DFT results

[PBEsol] Zn4S3Se (space group Amm2): softest optical mode frequency at q = 0 (negative if unstable) = 59.91 cm-1, mean κ_lat (T = 300 K) = 19.28 W m-1 K-1, directionally averaged lattice thermal conductivity at 300 K without isotope scattering = 20.25 W m-1 K-1
[PBEsol] rhombohedral Cu2 Mg1 Sr1 (space group R3m), lattice parameters set to SrMgZn2 values (remark: doubtful): Drude ħω_p (c-axis component) = 3.689 eV
[PBEsol] tetragonal Hg1 Mg1 P4 Sn2 (space group I-4): electron effective mass m* = 0.05 m0
[HISS] trigonal As1 B4 N2 P1 (space group P3m1), under 3 GPa (remark: doubtful): calculated lowest direct bandgap = 1.273 eV